Calculated properties

DFT-PBEsol predicts that Cs2TlIrBr6 in Fm-3m has a volume per atom of 34 Å³/atom.
DFT-r2SCAN gives TlCuO in Cmcm a magnetic moment per atom of 0.0 μ_B/atom.
r2SCAN with spin-orbit coupling gives Li2Zn2GeTe5 in C2 a conduction-band-edge spin splitting calculated with r²SCAN of 22 meV, an α_R (CBM, r2SCAN) of 0.24 eV Å, a single-axis share of the spin texture at the conduction band minimum in r²SCAN of 73 %, a r2SCAN overall share of conduction-band-edge spins along a single axis of 73 % and a valley splitting energy at the top of the valence band with the r2SCAN meta-GGA of 0.000 meV.
a learned potential, quasi-harmonic to first order, on a structure that the potential relaxed and DFT didn't gives Na3LuH2Si2O8 in P-1 a mean linear thermal expansivity at 300 K calculated with a machine-learned force field (MLFF) of 11.4 ×10⁻⁶ K⁻¹, a mean linear thermal expansion coefficient from 300 to 1000 K predicted by a machine-learning potential of 13.2 ×10⁻⁶ K⁻¹, a MLIP-predicted mode-averaged Gruneisen parameter at T = 300 K of 1.06 and a constant-volume temperature derivative of pressure at 300 K from a machine-learned force field of 2.55 MPa/K.
r2SCAN+rVV10 predicts that HgAsS3 in P-1 has a wavenumber of the lowest optical phonon at the Γ point of 30 cm-1 and a max. Gamma-point phonon frequency (incl. LO/TO splitting) of 492 cm-1.
r2SCAN's bands with HSE06's correction to the gap (with spin-orbit coupling) gives Ba4Hf3PoO12 in I4/m (temperature: 300, carriers: holes, doping: 19) a calculated SOC-corrected band gap of 3.49 eV.
r2SCAN+rVV10 gives Zr2S in P-3m1 a volume per atom of 20 Å³/atom.
r2SCAN, with polar phonons by Feynman's polaron predicts that MgB2C2 in Pnnm has an electron large-polaron effective mass of 0.699 m_e and an effective mass of the large hole polaron of 0.948 m_e.
DFT-r2SCAN predicts that RhPdBe2 in Cmmm has a ρ_ph(300 K) along the best-conducting direction (r2SCAN) of 4.59 μΩ-cm.
DFT-r2SCAN gives TlInCl2 in Fm-3m an ε_elec from r2SCAN of 5.82.
r2SCAN+rVV10 predicts that NbSe2Cl2 in P-1 has a calculated E_g^dir of 1.22 eV.
the Bethe-Salpeter equation (on r2SCAN's bands) predicts that Ba2(O2)F2 in C2/m has a lowest singlet exciton binding energy from the Bethe–Salpeter equation of 1.765 eV, a splitting between the lowest singlet and the lowest bright exciton of 1518 meV, a total oscillator strength f_tot of the first bright exciton of 0.12 per nm³ and an exciton singlet–triplet splitting of 1029.5 meV.